Au3Ag9Sn4 (P3m1), Pd substituting for Ag (site 4 of 9), 11.1% Pd
functional: optPBE-vdW
mean density of states in a window of roughly ±0.4 eV centred on E_F: 0.354 states/eV per atom

rock-salt YN (Fm-3m), Ru substituting for Y, 25% Ru
functional: r2SCAN+rVV10
net magnetic moment of the simulation cell (spin only): 1 μB
largest on-site spin moment: 0.652 μB

Ta5Co(100) (C2/m, monoclinic), 4.8 Å film
functional: PBEsol+SOC
vacuum work function: 3.92 eV

Ta4NbMo3 (Pmmm, orthorhombic), neutral Nb on the Ta site (next to 6 Mo, 2 Nb and 6 Ta), 32-atom cell, from the pure elements
functional: rev-vdW-DF2
remark: doubtful: it includes the strain energy of another functional's geometry
defect formation enthalpy ΔH_f: 0.09 eV

FrVTe2 (C2/c), (001) surface, 8.5 Å film
functional: HSE
remark: doubtful: it includes the strain energy of another functional's geometry
specific surface energy: 0.31 J m⁻²

Sc6As5Se(010) (C2/m, monoclinic), 17.2 Å film
functional: r2SCAN+rVV10+SOC
vacuum work function: 4.00 eV

GeSi6C (Amm2, orthorhombic), Ge-site Bi, 1 in 4
functional: SCAN+rVV10
remark: doubtful: it includes the strain energy of another functional's geometry
substitution energy E_sub: 1.90 eV

Sr2Zn3O5(010) (Immm, orthorhombic), 8.4 Å film
functional: HSE12s
calculated direct band gap: 3.322 eV

Pt5Se8Te2 (P3m1), Cl substituting for Se (site 2 of 8), 1 in 32
functional: HSE06+D3(BJ)
mean density of states in a window of roughly ±0.4 eV centred on E_F: 0.271 states/eV per atom

Y3AgIn5 (P31m), neutral In interstitial, 27-atom cell, from the pure elements
functional: HSE
remark: doubtful: it includes the strain energy of another functional's geometry
defect formation enthalpy ΔH_f: 2.77 eV

SrIn2I4 (C2/m, monoclinic), I-site Te (3-fold site), 1 in 20
functional: HSE
calculated largest eigenvalue gap in the neighborhood of the Fermi level: 1.811 eV
net magnetic moment of the simulation cell (spin only): 1 μB
largest on-site spin moment: 0.226 μB

rhombohedral BiFeO3 (R3c, rhombohedral), Bi-site Zn, 1 in 6
functional: HSE12
calculated largest eigenvalue gap in the neighborhood of the Fermi level: 2.707 eV
calculated energy of the lowest unoccupied state relative to the highest occupied state: 0.537 eV
net magnetic moment of the simulation cell (spin only): 1 μB
largest on-site spin moment: 4.170 μB

Gd2Si2O7 (C2/m, monoclinic), neutral H in an interstitial position, 33-atom cell
functional: GGA-PBEsol
maximum atomic displacement in the host lattice: 0.217 Å

Ga3PAsSb (P3m1, trigonal), neutral As monovacancy (site 1 of 2), 36-atom cell, from the pure elements
functional: r²SCAN
defect formation enthalpy ΔH_f: 3.66 eV

Na2CaZn2O4 (C2/m, monoclinic), neutral Li in an interstitial position, 27-atom cell
functional: GGA-PBEsol
calculated largest eigenvalue gap in the neighborhood of the Fermi level: 1.692 eV
calculated energy of the lowest unoccupied state relative to the highest occupied state: 0.000 eV

Cd3Zn3S4Te2 (Cm), neutral Cd vacancy (site 3 of 3), 36-atom cell, from the pure elements
functional: r²SCAN
defect formation enthalpy ΔH_f: 3.34 eV